Computed values

With HSE03, we obtain for Y2ScInF12 in No. 121 a calculated band gap of 7.6 eV.
Calculations on the (010) surface of PtGeO3 in Cc (17.6 Å film) with DFT-r2SCAN (remark: doubtful: it includes the strain energy of another functional's geometry) yield a surface energy of 1.4 J/m².
Calculations on a silicon atom occupying an antimony lattice site in a sheet of BiSbSe2Te (1 in 7) with DFT-r2SCAN yield a calculated widest gap near the Fermi level of 0.341 eV and a calculated gap between filled and empty levels of 0.295 eV.
With AM05, we obtain for a neutral aluminum-on-niobium antisite defect in AlNbO4 in No. 119 (30-atom cell, from the pure elements) (remark: doubtful: it includes the strain energy of another functional's geometry) a defect formation energy of 3.6 eV.
With PET-OMAD-S (machine-learned potential), we obtain for ordered Si0.5Ge0.25Sn0.25 in No. 160 an energy of formation of 0.1 eV per atom.
With MACE-MPA-0 (machine-learned potential), we obtain for a neutral phosphorus-on-zinc antisite defect in HgZn2Sn3P6 in No. 115 (24-atom cell, from the pure elements) a defect formation energy of 1.8 eV.
With r²SCAN+D3(BJ), we obtain for gamma-GaSe in No. 160 a mean electron mass of 0.14 electron masses. In experiments on GaSe (phase not stated), the electron mass is 1.6 m_e (along c, indirect-gap conduction band minimum).
With MS2, we obtain for rocksalt MgS(001) surface in No. 225 (7.8 Å film) an ionization potential of 5.7 eV.
Calculations on a sheet of 3R-WS2 in R3m (1 layer) with DFT-HSE06 yield a calculated smallest direct gap of 2.417 eV. When bulk WS2 (3R, R3m) is measured, the smallest direct gap is 2.06 eV (77 K, A exciton transition energy, exciton binding not added).
With SevenNet-0 (machine-learned potential), we obtain for a neutral gallium-on-nitrogen antisite defect (site 1 of 3) in GaAl5N6 in No. 157 (36-atom cell, from the pure elements) a defect formation energy of 9.0 eV.
With DFT-PBE, we obtain for Bi substituting for Mg in KMgAs in P4/nmm (1 in 8) a substitution energy of 2.6 eV.
Calculations on a neutral vacancy on the zirconium sublattice in ordered Zr0.5Ti0.5N in No. 166 (32-atom cell, from the pure elements) with DFT-PBEsol yield a defect formation energy of 3.3 eV.